When the reaction [C8H17O3P]H* + RuO4 → [C8H17O3P]ORuO2(OH)* at a full inhibitor layer of octylphosphonic acid (bound by OctPO3H2 + OH* → PC8H18O3* + H2O; 4.1 per nm²), less one molecule per cell, on amorphous SiO2 with 4.1 OH per nm² (1.45 nm² cell, gas at 10 Pa) is calculated with transition-state theory on HSE06-D3(BJ)//r²SCAN+rVV10 (remark: not checked against measurements; an unconfirmed saddle; one patch of a glass that a learned potential made; the reference layer relaxed to a lower form; the slab has a lower form; with estimated vibrations), the log10 of net reaction events per site per second at 150 °C, disregarding competing reactions is -7.2, the log10 of net reaction events per site per second at 250 °C, disregarding competing reactions is -5.7 and the log10 of net reaction events per site per second at 350 °C, disregarding competing reactions is -4.7.